Formula  Case  Theory  Mean bond length from Ca to the ligand's O on N [Å]  Mean bond length from Ca to water [Å]  Number of hydrogen bonds donated to the outer waters  Number of hydrogen bonds accepted from the outer waters
[Ca(NH2OH)(H2O)7]2+ cation in aqueous media  square antiprismatic, singlet, ligand bound by 1 O on N, protonated at amine N; ligand, in any protonation state: hydroxylamine  B3LYP-D4/C-PCM with 12 explicit outer waters  2.418  2.529  13  7